NiAs-type TiS by SevenNet-0 (machine-learned potential) -> lowest ω_opt(Γ) (< 0 if imaginary) 176.4 cm⁻¹
HfZrIr2As2 (P-4m2) by HSE06 -> calculated band-gap energy 0.70 eV
YZn3Co2 (Cmmm) by PET-OMat-S (machine-learned potential) -> lowest ω_opt(Γ) (< 0 if imaginary) 20.60 cm⁻¹
PdSe2Br6 (P-1, #2), 1 GPa by r²SCAN+D3(BJ) -> volume 28.6 Å3/atom
C54 TiGe2 (Fddd, #70), -1.5% strain along the [001] axis, no transverse cell relaxation by TASK -> calculated band-gap energy 0.00 eV [lab value: unstrained TiGe2 (Fddd): band gap 0 eV (metallic, no gap)]
ZrNbAl4 (F-43m, #216), (001) in-plane biaxial strain of +1%, no out-of-plane cell relaxation by optB86b-vdW -> calculated band-gap energy 0.00 eV
NbRh2Al3 (P4/mmm), +1% biaxial strain in the (001) plane by r2SCAN (remark: without LO-TO splitting) -> highest-frequency Γ mode without LO–TO splitting 395 cm⁻¹
Pt2Cu3Ag3 (Fmmm) by r2SCAN -> DOS near E_F (about ±0.4 eV) 0.329 states/eV per atom, largest normal-mode wavenumber at the simulation cell's Brillouin-zone center 240.8 cm⁻¹